Simulation summary

At the rev-vdW-DF2//r2SCAN+rVV10 level, the etch step (*Si)(*SiH)2Si• + XeF2(g) → (*Si)(*SiH)2SiF + XeF(g) (the dangling bond taking F from XeF2) on H-terminated Si(110) (one H per surface Si atom) (supercell cross-section 1.25 nm²) (remark: not checked against measurements) shows an adsorption energy before reaction (negative if bound) of -0.32 eV.